DFT results

trigonal YCuV₃O₈ (space group P3m1) by PBE+U → net magnetization 0.23 μB per atom
trigonal CoAg₂Al (space group P3m1), +1.5% uniaxial strain along [11-20] by r2SCAN → net magnetization 0.35 μB per atom
FeCo3Ni3Ge (space group P4mm), -3.6% uniaxial strain along [100] by PBEsol → net magnetization 0.92 μB per atom
tetragonal vanadium(IV) oxide (VO₂) (space group I4/m) by PBE → net magnetization 0.33 μB per atom
AlInMnNi (space group P4/mmm), +3% biaxial strain in the (001) plane by PBE → net magnetization 0.72 μB per atom
tetragonal Cs₃MnF₇ (space group P4/mbm) by r2SCAN → net magnetization 0.27 μB per atom
orthorhombic MnFeNiO₄ (space group Imma) by r2SCAN → net magnetization 0.14 μB per atom
Cu2Co3MoO8 (space group R-3m) by r2SCAN → net magnetization 0.78 μB per atom
orthorhombic Mn₂SeSO₈ (space group Amm2), spins alternating (100) planes by r2SCAN → net magnetization 0.00 μB per atom
rhombohedral bismuth iron oxide (BiFeO₃) (space group R3m) by LDA+U → net magnetization 1.00 μB per atom [observed: BiFeO3 (perovskite): saturation moment per atom 0.01 μB (in a saturating field, 5 K, weak ferromagnetism of canted antiferromagnet, epitaxial film, SQUID magnetometry)]
NiIBr, free-standing 2D crystal by PBEsol+U → net magnetization 0.67 μB per atom
monoclinic SnV₄O₁₂ (space group C2) by PBE+U → net magnetization 0.00 μB per atom